DFT results

HISS run on Si vacancy with N in place of C beside it near the interface of nitrided SiO2 on the polar faces of 4H-SiC, 4H-SiC (0001) Si-face/SiO2 after nitridation, interface 1, 3.2 Å into the 4H-SiC (remark: one site in one model; the defect moves or rebonds away from this site; includes a wider rearrangement of the stack; its rebonding leaves an atom further out short of a bond; the same calculation in HSE06 missed its lab check) finished: (+3/+2) charge transition level above the VBM of 4H-SiC = 0.50 eV, (+2/+1) charge transition level above the VBM of 4H-SiC = 0.81 eV